{"formula": "zinc-blende ZnSe", "case": "Ge_Se, growth conditions chosen to minimise the dopant's formation energy, chemical potentials of 0 eV (Ge) and -1.7 eV (Se) referenced to the elements", "xc": "r2SCAN with HSE06 band edges", "remark": "an unsure finite-size correction; not checked against measurements", "formation energy (charge +4, Fermi level at VBM) [eV]": 0.99}
{"formula": "surface reaction SiBr₃Cl_ads → SiBr₂Cl_ads + Br_ads on tetragonal MoSi₂(110) terminated by both Mo and Si atoms", "xc": "RPBE//rev-vdW-DF2", "remark": "not checked against measurements", "reaction energy with each species adsorbed separately [eV]": -0.60}
{"formula": "dissociation of adsorbed CH₃CH(CH₃)NH₂ into adsorbed CH₃CH(CH₃)NH and H on Ni/Si-terminated NiSi(010) (b < a < c setting)", "xc": "harmonic transition-state theory on rev-vdW-DF2", "remark": "this method missed its lab check on barriers", "log10(k1/s⁻¹), forward step, T = 200 °C": 7.4, "log10(k1/s⁻¹), forward step, T = 300 °C": 8.3, "log10(k1/s⁻¹), forward step, T = 400 °C": 9.0, "log10 of the reverse rate constant in s⁻¹ at 300 °C, per site at unit coverages": 4.9, "common logarithm of the reaction probability per molecule striking the surface from the gas at 300 °C": 0.0}
{"formula": "amorphous SiO2 with 2.1 OSiMe3 and 2.1 OH per nm²", "case": "O atom (in O3; bonded to O, and to C of the surface) of reacted O3 (turned into CH3O3 (with CH3 from the slab, on Si)), coverage 0.69 per nm²", "xc": "HSE06 ΔSCF on r2SCAN+rVV10 geometries", "remark": "its lab check passed, but had no case like this; one small patch, and a learned potential made the glass; the surface is metastable, as it has a lower form; other products may be lower", "EB(O 1s) (adsorbate-free surface E_vac = 0, calibrated to one experimental line) [eV]": 538.86, "O 1s CLS relative to the substrate component [eV]": 1.32}
{"formula": "amorphous In2O3", "case": "O atom (bonded to 4 In; 3.34 Å from the defect) at interstitial H (charge -1; as a hydroxyl; nearest metals In at 2.4 Å, In at 2.5 Å, In at 2.7 Å, In at 2.9 Å and In at 2.9 Å)", "xc": "r²SCAN", "remark": "not checked against measurements; a learned potential made the glass; it may ionize in a larger cell; metals trap two of the electrons, and in HSE06 such forms are almost never as stable as charge +1; includes a lasting rearrangement of the glass; without the cell's charged background, about 0.2 eV higher per unit of positive charge; with the core hole its sign may differ", "initial-state O 1s core-level binding energy shift relative to the O average in the defect-free film [eV]": 0.39, "initial-state O 1s core-level binding energy shift relative to the same atom in the defect-free structure [eV]": 0.03}
{"formula": "reaction [Ge(OH)₅]⁻ + C₉H₇NO ⇌ [Ge(C₉H₆NO)(OH)₄]⁻ + H₂O in aqueous solution", "case": "ligand, in any protonation state: 8-hydroxyquinolinate", "xc": "PBE0-D3(BJ)/SMD//B3LYP-D4 with 12 explicit outer waters", "remark": "not checked against measurements, and ωB97M-V/SMD's mean absolute error on binding constants is 2.5 log units", "log Keq at 25 °C": 6.8}
{"formula": "polar orthorhombic (Pca21) HfO2 with Sn on 6.25% of the cation sites", "case": "(001) film at +2% biaxial strain, one quasi-random Hf30Sn2O64 cell, uniform polarization reversal with oxygen crossing the cation planes, through Pbcm", "xc": "HSE06 on r2SCAN+rVV10 geometries", "remark": "not checked against measurements", "polarization switching barrier [meV per formula unit]": 214.5}
{"formula": "sapphire (alumina)", "case": "nearest-neighbor C_Al–V_O pair, net magnetization 2 μB (q = -1), 1 μB (q = -2)", "xc": "HSE06 + one-dimensional multiphonon theory", "remark": "the same atoms are lower as another defect; it has rearranged away from the named sites; depends on where the coupling is taken; such values missed their lab check badly, and real capture can be far faster", "electron trapping cross-section at room temperature, direct multiphonon mechanism, trap charge -1 before capture [cm²]": 3.3e-23, "electron trapping cross-section at 150 K, direct multiphonon mechanism, trap charge -1 before capture [cm²]": 5.8e-24, "electron trapping cross-section at 450 K, direct multiphonon mechanism, trap charge -1 before capture [cm²]": 1.3e-22, "direct multiphonon rate coefficient for electron capture at room temperature into the defect with initial charge q = -1 [cm³/s]": 6.3e-16, "activation energy of the electron capture cross-section near 300 K, charge state -1 [eV]": 0.08}
{"formula": "titanium diboride (TiB₂)", "sg": "P6/mmm", "case": "potassium diffusion by exchange with a vacancy, substitutional on the Ti site, paired with V_Ti", "xc": "r²SCAN", "Bader atomic charge of potassium in the transition-state configuration [e]": 0.43, "K magnetic moment at the saddle point [μB]": 0, "V_rel (saddle point) [Å3]": 14.2, "minimum K-Ti distance at the transition state [Å]": 2.28, "minimum K-B distance at the transition state [Å]": 2.47}
{"formula": "(CH₃)₂NNH₂* → N(CH₃)₂* + NH₂* on (CH₃)₃CN/Mo(110) ((CH₃)₃CN precoverage = 2.9 nm⁻²)", "case": "1.75 nm² surface supercell", "xc": "RPBE//rev-vdW-DF2", "remark": "the clean surface's cell may differ in width", "transition-state destabilization relative to the clean surface, both energies referenced to the gas (positive = less stable) [eV]": 2.10}
{"formula": "reaction of Zr(OH)₂Cl₂ with H₂O to form Zr(OH)₃Cl and HCl in the gas phase", "xc": "PW6B95-D3(BJ)//ωB97X-D3(BJ)", "remark": "the same calculation in ωB97M-V missed its lab check on activation energies; the saddle lies below the separated products", "enthalpy of activation at 298 K (singlet pathway, from separated reactants) [kJ/mol]": 23.1}
{"formula": "amorphous oxide with a metal composition of In:Ga:Zn = 4:1:1", "case": "Ga atom (bonded to 5 O at 1.88 to 1.99 Å), non-defective cell, melt-quench realization 5", "xc": "LAK on r2SCAN geometries", "remark": "such values missed their lab check; a learned potential made the glass", "nuclear quadrupole coupling constant C_Q of ⁷¹Ga [MHz]": 22.0}
{"formula": "(0001) face of β-Si₃N₄ bearing 6.0 NH₂ and 6.0 NH per 100 Å²", "case": "reaction N-SiH2I* + NH2 → N-SiH2(NH2)* + I (ligand's substitution by a radical; following N-H* + SiH2I2 → N-SiH2I* + HI; the grafted Si is bonded to one NH of the surface), 1.50 nm² surface cell", "xc": "HSE06-D3(BJ)//r2SCAN+rVV10 with a ωB97M-V cluster correction", "remark": "not checked against measurements; the products apart lie too high, without the free I atom's spin-orbit coupling", "energy of the separated products relative to the separated reactants [eV]": -1.10}
{"formula": "W(110)/a-Al₂O₃/W(110) (+6.2 O/nm²)", "case": "Al atom (bonded to 5 O at 1.81 to 1.95 Å; bonded to the added O; 3.0 Å into the amorphous Al2O3 from the electrode's outer plane) at interstitial O (1.3 Å outside the electrode's outer plane) in a stack", "xc": "r2SCAN ΔSCF", "remark": "atoms' shifts narrowly missed their lab check; one small model of the interface; the stack has a lower, rebuilt form; the shift's zero is unsure by a few tenths of an eV; the frozen core made Al's shifts 12% off in test molecules", "Al 2p XPS chemical shift from the mean binding energy 3–5.5 Å from the metal electrode in defect-free amorphous Al₂O₃ [eV]": -0.02}
{"formula": "cubic Y2O3", "sg": "Ia-3", "case": "F on O's site next to Si on Y's site, charge 0, C1 symmetry, local vibrational mode: the 2nd highest of 3", "xc": "r²SCAN", "remark": "its lab check passed, but had no case like this", "²⁸Si→³⁰Si isotope shift of the harmonic frequency for the defect's Si atom [cm^-1]": -9.8}
{"formula": "HZO (HfZrO₄)", "sg": "Cmmm", "case": "Ba_Hf", "xc": "r²SCAN", "remark": "this charge state isn't settled", "Q_Bader(Ba), q = +2 [e]": 1.56, "Q_Bader(Ba), q = +1 [e]": 1.56, "Q_Bader(Ba), q = -2 [e]": 1.54}
{"formula": "Ta₂O₅ in non-crystalline form", "case": "reaction Ta-O + CH3OH → Ta-OCH3 + H-O of one molecule with one Ta-O bond, one typical bond, r = 1.84 Å, θ(Ta–O–Ta) = 145°, nearest neighbors of attacked Ta: 6 O, of leaving O: 2 Ta", "xc": "r2SCAN+rVV10", "remark": "this method missed its lab check on reaction energies; a learned potential made the glass; other bonds change too; the search is unsure in glasses with a metal; the attacked bond doesn't fully break; includes a lasting rearrangement of the glass", "energy of reaction from the separated gas molecule and glass, negative when energetically favored [eV]": 0.80}
{"formula": "isolated Co adatom on Cu(111) whose top layer contains Ta at a fraction of 1/4", "xc": "r2SCAN+rVV10", "remark": "functionals disagree on its spin; the added element's arrangement is assumed", "shortest adatom–Ta bond length at the saddle point of the hop with the lowest activation energy [Å]": 2.27, "adatom z coordinate at the saddle point of the easiest hop, with the clean surface's topmost atom at z = 0 [Å]": 1.73, "Bader charge in the transition state (TS) of the easiest hop [e]": -0.06, "magnitude of the adatom's Hirshfeld magnetic moment (spin only) at the easiest hop's transition state [μB]": 1.82}
{"formula": "germanium dangling bond with two Ge neighbors and one O neighbor, near the interface between Ge(001) and HfO₂", "case": "0.4 Å into the Ge from interface 2, the lower (001) face of Ge against HfO2, total charge 0, reaction: Ge• + H2O → Ge-OH + H", "xc": "r²SCAN", "remark": "one path at one site in one model; the start was held apart, and is no minimum; the released atom ends up bonded, not free; may include a change elsewhere in the stack; the path dips below its start; not checked against measurements", "energy difference between final and initial states, E_f − Ei [eV]": 0.55}
{"formula": "normal Si–Si bond in the vicinity of the Si₀.₇₅Ge₀.₂₅(001)/SiO₂ interface (Si₀.₇₅Ge₀.₂₅ at the in-plane lattice constant of Si)", "case": "1.5 Å into the Si0.75Ge0.25 from interface 1, total charge 0, reaction: Si-Si + H2O → Si-OH + H-Si", "xc": "r2SCAN + transition-state theory with a kT/h prefactor", "remark": "one path at one site in one model; a route with other bond changes is lower; HSE06 and r2SCAN have different tops; not checked against measurements", "log10 of the forward rate constant (s⁻¹) from the ZPE-corrected barrier at 125 °C": -26.5, "log10 of the forward rate constant (s⁻¹) from the ZPE-corrected barrier at 400 °C": -10.2, "base-10 logarithm of the reverse rate constant (s⁻¹) including zero-point energy at 125 °C": -28.1, "base-10 logarithm of the reverse rate constant (s⁻¹) including zero-point energy at 400 °C": -11.1}
{"formula": "β-gallium oxide", "sg": "C2/m", "case": "nearest-neighbor C_O–Si_Ga pair, charge 0, spin 1/2, on the Ga site with 4 O at a mean 1.84 Å and the O site with 3 Ga at a mean 1.87 Å, about C1 symmetry, nucleus: Ga with 3 O at 1.86 to 1.91 Å and 1 C at 1.89 Å, 1.89 Å from the atom with the most spin", "xc": "DD-PBE0 on HSE06 geometries", "remark": "the isotropic part lacks core polarization", "gallium-69 contact hyperfine constant [MHz]": -179, "dipolar hyperfine coupling T(⁶⁹Ga) (A∥ = A_iso + 2T) [MHz]": 5.60}
{"formula": "H/Si₀.₅Ge₀.₅(100)-(2×1) (1 H per dimer atom) + HCl (2.4 nm⁻²)", "case": "recoil ejection of H from the surface, outward normal impulse on the hydrogen atom, bound to 1 surface germanium atom and recessed 1.84 Å from the highest atom, recoil energy 3.322 eV, one trajectory in a 1.22 nm² cell at 0 K", "xc": "r2SCAN molecular dynamics", "magnetization integrated over the atomic spheres of the H at 2.26 fs [μB]": 0.00, "magnetization integrated over the atomic spheres of the H at 5.28 fs [μB]": 0.00, "magnetization integrated over the atomic spheres of the H at 9.81 fs [μB]": 0.33, "magnetization integrated over the atomic spheres of the H at 16.26 fs [μB]": 0.36, "magnetization integrated over the atomic spheres of the H at 24.59 fs [μB]": 0.38}
{"formula": "amorphous Ga-Zn oxide (Ga:Zn = 2:1)", "case": "O atom (neighbours Ga at 1.81 Å (which has 4 O), Zn at 1.94 Å (4 O), Zn at 1.96 Å (3 O); 2.27 Å from the defect) at an O vacancy (charge +1; the missing O was bonded to 2 Ga and 2 Zn; nearest metals Zn at 1.8 Å, Zn at 1.8 Å, Ga at 2.1 Å, Ga at 2.4 Å and Ga at 3.5 Å)", "xc": "LAK on r2SCAN geometries", "remark": "a learned potential made the glass; this form is never the stable one in HSE06", "s-channel spin population in the atom's projector augmented-wave sphere [electrons]": 0.009, "l = 1 projected spin population in the atom's PAW augmentation sphere [electrons]": 0.050}
{"formula": "isolated Co adatom on monolayer WS₂ under 1.5% biaxial tensile strain", "xc": "rev-vdW-DF2", "remark": "the same calculation in r2SCAN+rVV10 missed its lab check on barriers", "lowest hopping diffusion barrier [eV]": 0.846}